Calculated properties

hydroxylated beta-Ga2O3 (010) surface with 5.8 terminal and 5.8 bridging OH groups per square nanometre, reaction O-H* + Hf(NMe2)4 → O-Hf(NMe2)3* + HNMe2 (first ligand exchange), 1.37 nm² simulation cell by rev-vdW-DF2//r2SCAN+rVV10 (remark: not checked against measurements; other bonds change too) -> reaction energy from separated reactants to separated products -1.41 eV, E_rxn with the gaseous product still adsorbed, relative to the separated reactants -2.23 eV, energy of desorption of the gaseous product 0.82 eV
a-SiO2 with an OH site density of 4.1 sites/nm², reaction PhPO3H2 → C6H6O3P* + H* (by O-H scission, opening one of the surface's Si-O bonds; PhPO3H2 = phenylphosphonic acid), 1.45 nm² periodic slab model by optB88-vdW//r2SCAN+rVV10 (remark: not checked against measurements; one patch of a glass that a learned potential made; the slab has a lower form) -> energy change from isolated reactants to adsorbed products, surface annealed -1.36 eV
CH3CH2CH2* dissociation to CH3CHCH2* + H* on Si-terminated RhSi(011), a MnP-type structure indexed with b < a < c by optB88-vdW//rev-vdW-DF2 (remark: not checked against measurements) -> energy change of the surface reaction, each species adsorbed on its own 0.56 eV
CH2OH* dissociation to HCHO* + H* at the (10-15) surface of ruthenium by r2SCAN+rVV10//rev-vdW-DF2 (remark: not checked against measurements) -> energy change of the surface reaction, each species adsorbed on its own -0.52 eV
Ir(C2H5)Cl2* fragmentation step giving IrCl2* + C2H5* on an Ir(111) slab by RPBE//rev-vdW-DF2 (remark: this method puts whole depositions too far uphill; a bond is so stretched that an adsorbate may be little more than its pieces) -> energy change of the surface reaction, each species adsorbed on its own -0.21 eV
bare TiN(100), reaction Ru(tmm)(CO)3 → RuC7H6O3* (in which its C bonds to the surface's N; Ru(tmm)(CO)3 = tricarbonyl(trimethylenemethane)ruthenium), 1.16 nm² cell by optB88-vdW//r2SCAN+rVV10 (remark: not checked against measurements) -> E(adsorbed products) − E(separated reactants) -1.08 eV
a-In2O3, reaction In-O + H2O → In-OH + H-O of one molecule with one In-O bond, for one 2.15 Å In–O linkage taken as typical, its attacked In having 5 bonds to O and its outgoing O bridging 4 In at 96°, 102° and 110° to the linkage by rev-vdW-DF2 on r2SCAN+rVV10 geometries (remark: the same calculation in r2SCAN+rVV10 missed its lab check on reaction energies; a learned potential made the glass; other bonds change too; the search is unsure in glasses with a metal; the molecule falls apart with no barrier; the attacked bond doesn't fully break; counted from a lower form of the glass) -> net reaction energy E_rxn (reference: molecule in vacuum and empty glass matrix, negative values favorable) 0.98 eV
CH3NH2(a) → CH3(a) + NH2(a) at the Si-terminated Mo3Si(110) surface by r2SCAN+rVV10//rev-vdW-DF2 (remark: not checked against measurements) -> energy change of the surface reaction, each species adsorbed on its own -0.50 eV
clean Ge-terminated Si(001)-(2×1), reaction C (second layer) + Ge (top layer) → C (top layer) + Ge (second layer) (direct exchange between the top two layers; the two bonded atoms swap places directly, with no adatom or vacancy to help), 2.36 nm² simulation cell by r2SCAN+rVV10 (remark: not checked against measurements) -> reaction energy 0.13 eV
H/Si(110) surface, H-covered everywhere but the reaction site, reaction SiHCl(g) → SiHCl* (addition to dangling bonds; the Si atom bridges the two sites) at two bonded surface atoms (bare Si and bare Si), 1.25 nm² simulation cell by HSE06-D3(BJ)//r2SCAN+rVV10 with a ωB97M-V cluster correction (remark: not checked against measurements) -> product energy referenced to the separated reactants -2.68 eV
CH3N(CH2)CH3* → CH3N(CH)CH3* + H* on Al/Co-terminated CoAl(110) by RPBE//rev-vdW-DF2 (remark: not checked against measurements) -> energy change of the surface reaction, each species adsorbed on its own -0.29 eV
clean Mo(110), reaction MoOF4 → MoOF3* + F* at a full inhibitor layer of butanethiol (bound by BuSH → C4H9S* + ½ H2; 5.9 per nm²), 1.54 nm² periodic slab model by r2SCAN+rVV10 (remark: not checked against measurements; the inhibitors move aside, over an unknown barrier) -> E(adsorbed products) − E(separated reactants) -1.65 eV